[r2SCAN] orthorhombic Zn6RuMg5 (Cmmm): ΔHf = -0.08 eV atom⁻¹
[r2SCAN] tetragonal Ga2CaBa2O6 (I4/mmm): computed electronic band gap = 1.79 eV
[r2SCAN] orthorhombic CuGe2As3 (Imm2): optical reflectivity R at 450 nm = 44 %, optical reflectivity R at 550 nm = 42 %, optical reflectivity R at 633 nm = 40 %, optical reflectivity R at 650 nm = 40 %
[r2SCAN] tetragonal Be4BaLi2O6 (P4/ncc): energy separation ΔE to the next valence band = 0.00 eV
[r2SCAN+rVV10] monoclinic C12H9Br2O4P (Pc): density of states effective mass for electrons = 9.2 m_e, effective density of states in the conduction band at 300 K = 7e+20 cm^-3, energy separation to the next conduction band = 0.00 eV, effective mass (holes) = 5.3 m_e, valence-band density-of-states effective mass = 5.7 m_e, effective density of states in the valence band at 300 K = 3.4e+20 cm^-3
[r2SCAN] Sc6Ru5Si (Cmmm): small-sphere absorption in water over the 400–700 nm range = 14 μm²/μm³, small-sphere absorption in water over the 700–1350 nm range = 6.8 μm²/μm³
[r2SCAN] AgBS2 (P21): ΔHf = -0.30 eV atom⁻¹
[r2SCAN] hexagonal Ga2MnNb6 (P-62m) (remark: metallic, and in good metals electrons carry most of the heat): ratio of bulk modulus to shear modulus = 2.22, longitudinal sound velocity = 5.67 km/s, transverse sound velocity = 3.01 km/s, mean sound velocity vm = 3.36 km/s, Debye characteristic temperature = 391 K, minimum lattice contribution to the thermal conductivity = 0.99 W m⁻¹ K⁻¹
[r2SCAN] hexagonal AgScGe (P-6m2): mean atoms-in-molecules (AIM) basin volume for Sc = 11.9 Å³, mean atoms-in-molecules (AIM) basin volume for Ag = 22.1 Å³, mean atoms-in-molecules (AIM) basin volume for Ge = 22.3 Å³
[r2SCAN] La3NiGa10 (Pmmm): D(EF) = 0.30 per eV per atom
[HSE06] monoclinic C12H13Cl3O (P21): computed electronic band gap = 4.26 eV
[r2SCAN+U] monoclinic Ni2CuRb3F9 (C2/m): hole effective mass at 2° from [10−1] = 22 m_e, hole effective mass along the b axis = 28 m_e